Simulation summary

compound & case & functional & remark & ε(+2/+1) − E$_{VBM}$, 4H-SiC [eV] \\
\hline
carbon substituting for silicon with added fluorine close to the interface of SiO$_2$ with the (0001) and (000-1) faces of 4H-SiC & 3.2 Å into the 4H-SiC from interface 1, the Si face, (0001), of 4H-SiC against SiO2 & TASK & one site in one model; a metastable level in HSE06; includes a wider rearrangement of the stack; its depth differs with its charge; the same calculation in HSE06 missed its lab check & 0.14 \\